Computed values

Compound & Space group & Case & Functional & Shortest distance from Fe to the nearest Fe [Å] & Shortest distance from Fe to the nearest Si [Å] & Shortest distance from Si to the nearest Si [Å] \\
\hline
FeSi₂ (iron disilicide) & No. 123 & random distribution of iron vacancies, 19% of Fe sites, equivalent to 6.2 per 100 total lattice sites & GGA-PBEsol & 2.60 & 2.29 & 2.32 \\